Simulation summary

PBEsol on HSE06 geometries gives Mg on Al's site next to Zn on Al's site in α-Al2O3 (space group R-3c) (charge 0, spin 1, about C1 symmetry, nucleus: O with 3 Al at 1.86 to 1.95 Å and 1 Zn at 2.07 Å, 2.55 Å from the atom with the most spin) an isotropic ¹⁷O hyperfine constant A_iso of -9.19 MHz, an electron–nuclear dipolar coupling constant T for ¹⁷O (A∥ = A_iso + 2T) of -11.4 MHz and a site spin magnetisation (Voronoi-cell integration) of 0.169 electrons.
DD-PBE0 on HSE06 geometries gives the W-vacancy pair (WHf–VO) in baddeleyite-type HfO2 (charge +2, spin 1, on the O site with 3 Hf at a mean 2.08 Å, about C1 symmetry, nucleus: O with 1 W at 2.02 Å and 3 Hf at 2.19 to 2.32 Å, 2.02 Å from the atom with the most spin) an isotropic ¹⁷O hyperfine constant A_iso of -4.16 MHz, an electron–nuclear dipolar coupling constant T for ¹⁷O (A∥ = A_iso + 2T) of 2.77 MHz, a ¹⁷O quadrupole coupling constant of -2.68 MHz and a site spin magnetisation (Voronoi-cell integration) of 0.071 electrons.
PBEsol on HSE06 geometries gives Mg on Hf's site next to Ta on Hf's site in HfZrO4 (space group Pc) (polar orthorhombic phase, Hf and Zr in alternate (001) planes, charge -2, spin 1/2, about C1 symmetry, nucleus: O with 1 Ta at 2.12 Å, 2 Zr at 2.15 to 2.23 Å and 1 Hf at 2.25 Å, 2.12 Å from the atom with the most spin) an isotropic ¹⁷O hyperfine constant A_iso of 1.46 MHz, an electron–nuclear dipolar coupling constant T for ¹⁷O (A∥ = A_iso + 2T) of -3.08 MHz, a ¹⁷O quadrupole coupling constant of 0.91 MHz and a site spin magnetisation (Voronoi-cell integration) of 0.038 electrons.
DFT-HSE06 gives a Pd-for-Zr substitution (PdZr) in monoclinic ZrO2 (space group P2_1/c) (charge +2, spin 1, about C1 symmetry, nucleus: O with 1 Pd at 2.10 Å and 3 Zr at 2.20 to 2.53 Å, 3.13 Å from the atom with the most spin) (remark: a lower, rearranged state exists) an isotropic ¹⁷O hyperfine constant A_iso of -6.18 MHz, an electron–nuclear dipolar coupling constant T for ¹⁷O (A∥ = A_iso + 2T) of -4.65 MHz, a ¹⁷O quadrupole coupling constant of -5.54 MHz, a quadrupolar asymmetry parameter ηQ of 0.28, a site spin magnetisation (Voronoi-cell integration) of 0.054 electrons and a Ns↑ − Ns↓ in the atom's PAW sphere of 0.002 electrons.
PBEsol on HSE06 geometries predicts that a Pd-for-Zn substitution (PdZn) in wurtzite ZnO (charge -1, spin 1/2, about Cs symmetry, nucleus: O with 4 Zn at 1.98 to 1.99 Å, 3.09 Å from the atom with the most spin) has an isotropic ¹⁷O hyperfine constant A_iso of -29.9 MHz, an electron–nuclear dipolar coupling constant T for ¹⁷O (A∥ = A_iso + 2T) of -3.77 MHz, a ¹⁷O quadrupole coupling constant of 0.57 MHz and a site spin magnetisation (Voronoi-cell integration) of 0.029 electrons.
r2SCAN on HSE06 geometries gives the Si-vacancy pair (SiLa–VLa) in A-type La2O3 (charge -1, spin 1/2, about C1 symmetry, nucleus: O with 1 O at 2.40 Å and 4 La at 2.48 to 3.04 Å, with the most spin) (remark: this charge is never the stable one; in a test radical the isotropic part was over 25% off the all-electron value) an isotropic ¹⁷O hyperfine constant A_iso of -82.2 MHz and an electron–nuclear dipolar coupling constant T for ¹⁷O (A∥ = A_iso + 2T) of -105 MHz.
PBEsol on HSE06 geometries gives a Cr-for-Mg substitution (CrMg) in B1 MgO (charge +1, spin 3/2, about Oh symmetry, nucleus: O with 1 Cr at 2.02 Å and 5 Mg at 2.12 to 2.21 Å, 2.02 Å from the atom with the most spin, mean of 6 alike) an isotropic ¹⁷O hyperfine constant A_iso of 1.23 MHz, an electron–nuclear dipolar coupling constant T for ¹⁷O (A∥ = A_iso + 2T) of 1.77 MHz, a ¹⁷O quadrupole coupling constant of -2.31 MHz and a site spin magnetisation (Voronoi-cell integration) of 0.035 electrons.
PBEsol on HSE06 geometries predicts that a Pt-for-Ga substitution (PtGa) in β-Ga2O3 (charge 0, spin 1/2, on the Ga site with 6 O at a mean 2.00 Å, about C1 symmetry, nucleus: O with 2 Ga at 1.84 to 1.95 Å and 1 Pt at 2.02 Å, 2.02 Å from the atom with the most spin) has an isotropic ¹⁷O hyperfine constant A_iso of -11.0 MHz, an electron–nuclear dipolar coupling constant T for ¹⁷O (A∥ = A_iso + 2T) of -3.14 MHz, a ¹⁷O quadrupole coupling constant of 6.86 MHz and a site spin magnetisation (Voronoi-cell integration) of 0.018 electrons.
DFT-HSE06 predicts that Ca on Y's site next to Zr on Y's site in cubic Y2O3 (space group Ia-3) (charge +1, spin 1/2, on the Y site with 6 O at a mean 2.28 Å and the Y site with 6 O at a mean 2.28 Å, about C1 symmetry, nucleus: O with 4 Y at 2.22 to 2.37 Å, 2.98 Å from the atom with the most spin) has an isotropic ¹⁷O hyperfine constant A_iso of -7.08 MHz, an electron–nuclear dipolar coupling constant T for ¹⁷O (A∥ = A_iso + 2T) of -7.49 MHz, a ¹⁷O quadrupole coupling constant of 1.04 MHz, a quadrupolar asymmetry parameter ηQ of 0.51, a site spin magnetisation (Voronoi-cell integration) of 0.042 electrons and a Ns↑ − Ns↓ in the atom's PAW sphere of 0.001 electrons.
DD-PBE0 on HSE06 geometries gives the Ga-Na pair (Ga_Si–Na_i) in alpha-quartz SiO2 (space group P3_221) (charge +1, spin 1/2, about C1 symmetry, nucleus: O with 1 Si at 1.60 Å and 1 Ga at 1.78 Å, 2.73 Å from the atom with the most spin) (remark: HSE06, which gave the structure, may spread the hole too far) an isotropic ¹⁷O hyperfine constant A_iso of -6.90 MHz, an electron–nuclear dipolar coupling constant T for ¹⁷O (A∥ = A_iso + 2T) of -8.09 MHz, a ¹⁷O quadrupole coupling constant of -5.29 MHz and a site spin magnetisation (Voronoi-cell integration) of 0.041 electrons.
PBEsol on HSE06 geometries predicts that a missing Si atom (VSi) in hafnon (HfSiO4) (charge +2, spin 2, about Cs symmetry, nucleus: O with 1 Si at 1.63 Å and 2 Hf at 2.13 to 2.32 Å, 2.2 Å from the atom with the most spin) (remark: a lower, rearranged state exists; the state is in doubt) has an isotropic ¹⁷O hyperfine constant A_iso of -18.3 MHz, an electron–nuclear dipolar coupling constant T for ¹⁷O (A∥ = A_iso + 2T) of -5.84 MHz and a site spin magnetisation (Voronoi-cell integration) of 0.152 electrons.
DFT-HSE06 predicts that a Cr-for-Ti substitution (CrTi) in rutile TiO2 (space group P4_2/mnm) (charge 0, spin 1, about C2 symmetry, nucleus: O with 2 Ti at 1.90 to 1.91 Å and 1 Cr at 2.08 Å, 2.08 Å from the atom with the most spin) has an isotropic ¹⁷O hyperfine constant A_iso of 2.00 MHz, an electron–nuclear dipolar coupling constant T for ¹⁷O (A∥ = A_iso + 2T) of 0.58 MHz, a ¹⁷O quadrupole coupling constant of -2.35 MHz, a quadrupolar asymmetry parameter ηQ of 0.43, a site spin magnetisation (Voronoi-cell integration) of -0.006 electrons and a Ns↑ − Ns↓ in the atom's PAW sphere of -0.001 electrons.
DD-PBE0 on HSE06 geometries predicts that the N-P pair (NO–PSi) in zircon (ZrSiO4) (charge +1, spin 1/2, about Cs symmetry, nucleus: O with 1 Si at 1.63 Å and 2 Zr at 2.12 to 2.32 Å, 2.82 Å from the atom with the most spin, mean of 2 alike) has an isotropic ¹⁷O hyperfine constant A_iso of -7.07 MHz, an electron–nuclear dipolar coupling constant T for ¹⁷O (A∥ = A_iso + 2T) of -4.00 MHz and a site spin magnetisation (Voronoi-cell integration) of 0.022 electrons.